r²SCAN+rVV10 predicts that a Pca2_1 HfO₂ (010) slab in vacuum (6 cation layers) (c as polar axis, peroxo groups on both surfaces from 2 additional O per 26 Å² on each) (remark: not checked against measurements; the k-mesh can miss a band edge) has an electron affinity (from the bulk band edge, face with the higher vacuum level) of 4.54 eV and an electron affinity (from the bulk band edge, face with the lower vacuum level) of 3.25 eV.
one-shot HSE06 on r²SCAN+rVV10 orbitals and geometries gives a free-standing (101) film of 5 cation layers cut from tetragonal (P42/nmc) ZrO2 (indexed on a 3.6 × 3.6 × 5.2 Å cell, with 4 × (O added as a peroxide) on each face per 45 Å² cell) (remark: not checked against measurements; the k-mesh can miss a band edge) an electron affinity (from the bulk band edge, face with the higher vacuum level) of 2.96 eV and an electron affinity (from the bulk band edge, face with the lower vacuum level) of 2.81 eV.
HSE06 on r²SCAN+rVV10 geometries predicts that a Pca2_1 Hf₀.₅Zr₀.₅O₂ (100) slab in vacuum (6 cation layers) (P_s along c, interleaved Hf and Zr atomic layers, double-sided H₂O adsorption, 2 per side per 26 Å² cell) (remark: not checked against measurements; sensitive to the arrangement of H; the k-mesh can miss a band edge) has an electron affinity (from the bulk band edge, polarization's positive face) of 1.19 eV and an electron affinity (from the bulk band edge, polarization's negative face) of 1.13 eV.